## HCHO* dissociation to HCO* + H* on (CH3)3CN/Mo(110) with 2.9 (CH3)3CN species/nm², 1.75 nm² of surface per periodic cell
optB88-vdW//rev-vdW-DF2 results
remark: the same calculation in rev-vdW-DF2 missed its lab check on clean surfaces' barriers; any barrier to entering the layer is left out
energy of the transition state relative to the gas-phase reactant: -1.74 eV

## reaction Ru(MeCp)2* → Ru(MeCp)* + (MeCp)* on Ru(0001) precovered with 10.1 H per nm², 1.59 nm² of surface per periodic cell
RPBE//rev-vdW-DF2 results
remark: the search may have missed a lower arrangement of the layer; DFT didn't follow the whole path
energy of the transition state relative to the gas-phase reactant: 2.48 eV

## the reaction Rh(acac)(CO)2* → Rh(CH3C(O)CHC(CH2)O)(CO)2* + H* on Rh(111) precovered with 5.1 C2H5 per nm², 1.57 nm² cell, acac: acetylacetonate
RPBE//rev-vdW-DF2 results
remark: the barrier may be too high, as the path starts above the reactants' lowest state
energy of the transition state relative to the gas-phase reactant: 4.53 eV
energy of the transition state less that on the clean surface, both relative to the gas: 4.78 eV